Simulation summary

r2SCAN+SOC run on Hf₃InB (Pm3̄m, No. 221) finished: electronic density of states near the Fermi level (within about 0.2 eV) = 0.457 states/eV per atom
PBEsol run on V₃N (P6₃22, No. 182), using the Co₃N cell parameters (remark: without LO-TO splitting) finished: top zone-centre optical mode = 893 cm-1